Simulation summary

the gas-phase conversion of Nb(CH3O)5 to Nb(CH3O)4(SiH3) via silylation by SiH4 with release of CH3OH was studied in ωB97X-D3(BJ), where its reacting Nb-O bond length in reactant 1 equals 1.90 Å, its Mayer bond index for the Nb-O bond that reacts in the first reactant equals 0.96, its atomic charge of Nb in the first reactant from Hirshfeld population analysis equals 1.00 e, its r(H-Si) for the reacting bond of reactant 2 equals 1.48 Å and its Mayer bond order (MBO) of the reactive H–Si bond in the second reactant equals 0.96.